DFT results

Compound  Space group  System  Theory  Remark  Result
Gd16Ti15O45(BO3)  No. 1  -  r2SCAN+U  -  energy of formation -3.52 eV per atom
ScNi3Cu2  No. 65  -  r²SCAN  -  energy of formation -0.21 eV per atom
Hf3Zr2Ti2N8  No. 12  -  r²SCAN  -  energy of formation -1.87 eV per atom
ZnBe3Te4  I-42m  -  r²SCAN  -  bulk modulus 57 GPa
Sc8ThGe2S8  No. 10  -  r²SCAN  -  volume 20.3 Å³ per atom
Mg5RhPd5Pb  P4/mmm  (001) surface  r²SCAN  -  work function 3.95 eV
Al3H6B2C3P5O20  No. 4  -  HSE06  -  calculated least direct gap 6.72 eV; density 2.23 g/cm³
FeSi22O44(PO4)  No. 1  -  r²SCAN  without LO-TO splitting  top optical phonon 1234 cm⁻¹
MgTa2N3  No. 193  interstitial H atom  r²SCAN  -  binding energy of one added H atom -1.43 eV; volume that one added H atom takes up 3.0 Å³; change of the cell's net moment with one H atom added 0.00 μB
PbPr3Mn4O12  Pm  -  r²SCAN  -  volume 11.7 Å³ per atom
CoRhPt  P3m1  -  r²SCAN  the magnetic order is undecided  net moment 0.00 μB per atom
LiFe2Ir4Ga  No. 123  (112) face  r²SCAN  -  work function 4.81 eV